DFT results

r²SCAN predicts that YCd$_{7}$Se$_{8}$ in Fmm2, #42 (dopants close together) has a shortest distance between the two Y atoms of 4.145 Å. r²SCAN predicts that YSb$_{7}$ in Cm, #8 (intermediate pair) has a shortest distance between the two Y atoms of 4.524 Å.